Cd2Sn2As3P in C2
functional: r2SCAN+D3(BJ)
remark: doubtful: it includes the strain energy of another functional's geometry
energy of mixing from CdSnP2 and CdSnAs2 in the I-42d structure: 1.819 meV/atom